First-principles data

## Mg2Ag5Ga4 (Immm, orthorhombic)
r²SCAN results
average Mg Bader charge: 1.53 e
average Ag Bader charge: -0.41 e
average Ga Bader charge: -0.25 e

## ScZr2As2 (P4/mbm)
r²SCAN results
average Sc Bader charge: 1.30 e
average Zr Bader charge: 1.14 e
average As Bader charge: -1.79 e

## C20H34N4O18U2 (P-1, triclinic)
r²SCAN+rVV10 shifted to the HSE06 gap results
principal refractive index at 589 nm (41° from b): 1.66
principal refractive index at 589 nm (41° from a): 1.68
589 nm refractive index for polarization 47° off the c-axis: 1.69

## Ba2Sr5Zn (Pbam)
r²SCAN results
formation enthalpy: 0.0 eV/atom

## Na3NpTi2S6 (C2/m, monoclinic)
r²SCAN results
average Na Bader charge: 0.86 e
average Np Bader charge: 1.89 e
average Ti Bader charge: 1.70 e
average S Bader charge: -1.31 e

## Ca5Pt2Sb (I4/mcm, tetragonal)
r²SCAN results
spectral reflectance R(λ) at 450 nm: 38 %
spectral reflectance R(λ) at 550 nm: 33 %
spectral reflectance R(λ) at 633 nm: 36 %
spectral reflectance R(λ) at 650 nm: 35 %

## Ag4BiP10 (R3m)
r²SCAN results
ε1 at 633 nm: 11
Im(ε) at 633 nm: 7.5

## Hf5Sn3Se (P6_3/mcm, hexagonal)
r²SCAN results
average interband ε₂ between 800 and 2500 nm: 36

## U3Tl2Po6 (C2/m)
r²SCAN+rVV10 results
number of 6p electrons per thallium atom in filled states: 1.1
occupied Tl 6p band center relative to the Fermi level: -3.99 eV
number of 6p electrons per polonium atom in filled states: 4.3
occupied Po 6p band center relative to the Fermi level: -2.35 eV

## Y2Pd4AlSn (P-3m1, trigonal)
r²SCAN results
spectral width of the hyperbolic regime: 0.00 eV
average interband ε₂ between 800 and 2500 nm: 22

## Ga3Sn5 (P4/mmm)
r²SCAN results
spectral width of the hyperbolic regime: 0.00 eV
average interband ε₂ between 800 and 2500 nm: 43

## FeNiRhGa (F-43m, cubic)
r²SCAN results
imaginary part of the dielectric constant due to interband transitions at 3 eV: 17
imaginary part of the dielectric constant due to interband transitions at 5 eV: 7.0

## Ag2AuGeSe4 (I-4, tetragonal)
r²SCAN+rVV10 results
volume per atom: 25 Å3/atom

## CePd2Zn3 (P6/mmm, hexagonal)
r²SCAN results
μ0M: 0.15 T
spin polarisation P(EF): 20 %

## Zr2NbGe (P4/mmm)
r²SCAN results
number of 4p electrons per germanium atom in filled states: 3.0
occupied Ge 4p band center relative to the Fermi level: -2.67 eV

## YNb2Fe2 (I4/mmm, tetragonal)
r²SCAN results
spectral reflectance R(λ) at 450 nm: 56 %
spectral reflectance R(λ) at 550 nm: 56 %
spectral reflectance R(λ) at 633 nm: 54 %
spectral reflectance R(λ) at 650 nm: 54 %